First-principles data

Task: estimate the r2SCAN+rVV10 result for ZrWTe₄ (space group P-1).
Answer: crystal density 7.28 g cm⁻³, energy above the lowest-energy combination of other phases 18 meV/atom, atomisation energy per atom 4.63 eV per atom and total density of states (TDOS) at EF 0.17 per eV per atom

Task: estimate the r²SCAN result for Fe₃Ge₂Te₆ (space group P-31c).
Answer: net magnetization 0.36 μB per atom

Task: estimate the PBEsol result for SrScO (space group Cmcm).
Answer: volume per atom 25.0 A^3/atom

Task: estimate the r²SCAN result for Ti₅Co₈Cu₂In₅ (space group I4/m).
Answer: volume per atom 14.3 A^3/atom

Q: What does PBEsol give for Mn₂C (space group Pnnm)?
A: The incompressibility is 235 GPa.

Task: estimate the r²SCAN result for a (10-11)-oriented surface of Zr₃TaOs₃Si₂ (space group P-62m).
Answer: WF 3.63 eV

Task: estimate the PBEsol+DMFT at 600 K with a fixed double counting result for Mn2CuAl3 (space group C2/m) (double counting: fixed, bands: pbesol, kelvin: 600).
Answer: proportion of states on the magnetic ions at the poorer edge of the DMFT band gap, defined as 0 if the gap is absent or set by a broad band 0.00 %

Task: estimate the r²SCAN result for BaIn₂ (space group Imma).
Answer: formation energy from the elements -0.66 eV per atom

Task: estimate the r²SCAN result for Sr₂CoPd₆ (space group Fm-3m).
Answer: volume per atom 19.0 A^3/atom

Q: What does r²SCAN give for Au₆AlSi (space group P2/c)?
A: The net magnetization is 0.00 μB per atom.

Q: What does r²SCAN give for a (10-14)-oriented surface of CoRhO₃ (space group R3c) (no spin) (remark: may be polar)?
A: The surface energy per unit area is 2.15 J/m^2.

Q: What does r²SCAN give for CoFe₃N₄ (space group P-43m)?
A: The volume per atom is 10.6 A^3/atom.